Within PET-OMat-S (machine-learned potential), a (110) slab of AgLi$_{2}$Sn (space group Fm-3m, no. 225) (4.6 Å film) is found to have a surface formation energy of 0.5 J/m².

AsGaInN (space group P3m1, no. 156) was studied in PBEsol, where its average DOS within approximately ±0.4 eV of the Fermi level equals 0.090 states/eV per atom.

Within PBE+D3(BJ), a (100) slab of anti-Ruddlesden-Popper Ca$_{4}$OP$_{2}$ (6.8 Å film) is found to have a work function Φ of 3.0 eV.

A (100) slab of Al$_{4}$GaSb$_{5}$ (space group Imm2, no. 44) (8.7 Å film) was studied in AM05, where its electron affinity equals 3.8 eV.

Within LDA, rock-salt AgCl (space group Fm-3m) is found to have a computed lowest direct band-gap energy E$_{dir}$ of 2.594 eV. Measurements on AgCl (Fm-3m) find a smallest direct gap of 5.15 eV.

A neutral Sb-on-As antisite (SbAs) in AsGaIn$_{2}$Sb$_{2}$ (space group Pmn2$_{1}$, no. 31) (24-atom cell, from the pure elements) was studied in LDA (remark: doubtful: it includes the strain energy of another functional's geometry), where its defect formation energy equals 0.2 eV.

A neutral missing Sc atom (VSc) in rock-salt NSc (32-atom cell, Sc-rich) was studied in LDA (remark: doubtful: it includes the strain energy of another functional's geometry), where its defect formation energy equals 10.1 eV.

Within PBEsol, the (100) surface of WMo (space group Cmmm) (9.4 Å film) is found to have an average DOS within approximately ±0.2 eV of the Fermi level of 0.979 states/eV per atom.

Within PBEsol, tetragonal C$_{2}$La is found to have a formation energy per atom of -0.1 eV per atom. In the lab, it shows a formation enthalpy of -17 kcal/mol (298 K).

A two-dimensional (2D) nanosheet of S$_{3}$Se$_{3}$Sn$_{2}$V (space group Cm, no. 8) (1 layer) was studied in PBE+D3(BJ), where its formation energy per atom equals -0.4 eV per atom.

Within r2SCAN, a (110) slab of C$_{3}$HfNbTa (space group I4mm, no. 107) (4.5 Å film) is found to have a work function Φ of 3.1 eV.

Within PBEsol, a neutral missing P atom (VP) (4-fold site) in CuP$_{2}$ (space group P2$_{1}$/c, no. 14) (24-atom cell, P-rich) is found to have a defect formation energy of 2.4 eV.

A (010) slab of InLa$_{2}$O$_{6}$Sc (space group P2$_{1}$/c, no. 14) (8.8 Å film) was studied in r²SCAN+rVV10, where its electron affinity equals 2.7 eV.

Within PBEsol+U, a (010) slab of Mg$_{3}$O$_{5}$Zn$_{2}$ (space group Immm, no. 71) (8.6 Å film) (remark: doubtful: it includes the strain energy of another functional's geometry) is found to have a surface formation energy of 1.1 J/m².

wurtzite BeO was studied in PBE0@PBE, where its computed lowest direct band-gap energy E$_{dir}$ equals 10.21 eV. Experiment gives BeO (P63mc) a band gap of 10.59 eV (ground-state structure, not zinc-blende).

A sheet of ScHO2 (space group Cmc21) (3 layers) was studied in optB88-vdW, where its ionization potential equals 5.6 eV.